Q: What does PBEsol give for the point defect S_O (site 2 of 5) in Y3WO7 (#20) (1 in 28)?
A: The substitution energy is 4.05 eV.

Task: estimate the WC result for LaYCo2 (Amm2).
Answer: density of states within about 0.2 eV of the Fermi level 1.052 states/eV per atom and mean Fermi velocity 1.695 10⁵ m/s

Task: estimate the HSE06 result for CdGeP2 chalcopyrite.
Answer: shear modulus (Hill average) 40.12 GPa, Young's modulus (Hill average) 102.1 GPa, elastic constant C11 114.3 GPa, elastic constant C12 54.45 GPa, elastic constant C13 58.10 GPa and elastic constant C33 102.4 GPa

Task: estimate the SCAN+rVV10 result for a (110) film of Ti5In4 (about 7 Å thick, with Pb for the outermost In).
Answer: work function 4.35 eV

Q: What does PET-OMAD-S (machine-learned potential) give for a BaZn2AsSb(100) slab (#129) (9.7 Å film)?
A: The surface energy is 0.48 J/m2.

Q: What does rev-vdW-DF2+U give for the point defect Ce_Th in a sheet of Th2S2SeH2 (25% Ce) (remark: doubtful)?
A: The electron affinity is 6.10 eV.

Task: estimate the HSE06 result for the (110) surface of Ti3GeC (Cmcm) (12.1 Å film) (remark: doubtful: it includes the strain energy of another functional's geometry).
Answer: surface energy 2.67 J/m2

Q: What does optPBE-vdW give for Sn4SeS3C4N4F4 (#6)?
A: The volume is 20.7 Å³/atom.

Q: What does N12 give for the neutral point defect V_Si (next to 2 Ge and 2 Si) in SnGeSi4 (#119) (30-atom cell, from the pure elements) (remark: doubtful: it includes the strain energy of another functional's geometry)?
A: The formation energy is 3.44 eV.

Task: estimate the PBEsol result for CaMg3Bi3 (#148).
Answer: lattice constant a 8.188 Å and lattice constant c 21.98 Å

Task: estimate the PBEsol result for the neutral point defect V_Hf in HfZrTaSi6 (#3) (36-atom cell, from the pure elements).
Answer: formation energy 4.46 eV

Task: estimate the PBEsol result for the point defect In_Sn in Zr6PdSn2 (#157) (1 in 6).
Answer: density of states within about 0.4 eV of the Fermi level 1.003 states/eV per atom

Q: What does PBEsol give for the neutral point defect In_i in Au14ZnIn (#123) (32-atom cell, from the pure elements) (remark: doubtful: the cell, or its vacuum, may be too small for this result)?
A: The formation energy is 2.84 eV.

Task: estimate the r2SCAN+SOC result for a TaPt4(110) slab (#87) (13.3 Å film).
Answer: work function 5.01 eV

Task: estimate the HSE06 result for the (110) surface of CoNi2Cu (P4/mmm) (5.2 Å film) (remark: doubtful: it includes the strain energy of another functional's geometry).
Answer: surface energy 1.45 J/m2

Task: estimate the LDA result for the neutral point defect V_Ni (14-fold site) in IrCoNi2Al4 (#107) (32-atom cell).
Answer: density of states within about 0.4 eV of the Fermi level 0.509 states/eV per atom, net spin moment of the cell 0.000 μB and largest spin moment on one atom 0.001 μB

Task: estimate the PBEsol result for the point defect Ga_Zn (6-fold site) in Au6Zn8Sn (#148) (1 in 16).
Answer: lattice constant a 7.556 Å, lattice constant c 16.05 Å, mean distance from the doped site to its 6 nearest neighbours 2.635 Å and change in volume per atom 0.316 %

Q: What does r2SCAN+rVV10 give for Ca2MnV2O8 (C2/m) (remark: doubtful: it includes the strain energy of another functional's geometry)?
A: The formation energy is -2.85 eV/atom.

Q: What does MACE-MPA-0 (machine-learned potential) give for Rb4K2AsBi (P3m1)?
A: The bulk modulus is 10 GPa.

Task: estimate the LDA result for CrIr3 (#221).
Answer: density of states within about 0.4 eV of the Fermi level 0.826 states/eV per atom, spin polarisation near the Fermi level 32.79 % and largest spin moment on one atom 1.465 μB

Task: estimate the r2SCAN result for TaRu3Co2Al4 (Amm2) (remark: without LO-TO splitting).
Answer: highest zone-center phonon 390 cm-1

Task: estimate the RS-DDH result for a vanadium substitutional on Hf in Ba3Hf2O7 (#139) (1 in 4).
Answer: calculated gap between filled and empty levels 3.409 eV and largest spin moment on one atom 0.980 μB

Task: estimate the r2SCAN result for a Sc2ZrPd(110) slab (#123) (7.0 Å film).
Answer: mean distance to the nearest neighbour 2.833 Å, distance between the film's outermost nuclei 4.562 Å and shortest distance between two atoms 2.736 Å

Task: estimate the HSE06 result for a MgCdSSe(010) slab (#6) (18.7 Å film).
Answer: electron affinity 3.78 eV